First-principles data

With RPBE on r²SCAN+rVV10 geometries, we obtain for a shorted FeCAP made of (111)-oriented Pca21 Hf0.5Zr0.5O2 and Ru(0001) electrodes (ordered alloy, 6 cation layers thick, Ru (hcp) strained to the film's in-plane lattice, single down-polarized domain, abrupt interfaces, polarization zero at cubic fluorite, top interface enriched by 1/4 O per topmost cation) (remark: the same calculation in HSE06 missed its lab check) a conduction-band offset from the electrode Fermi level (P away from the interface) of 1.70 eV, an E_C − E_F at the interface that the polarisation points towards of 1.83 eV, a φ_Bp at the interface where P points from the electrode into the film of 2.42 eV and an E_F − E_V at the interface that the polarisation points towards of 2.29 eV.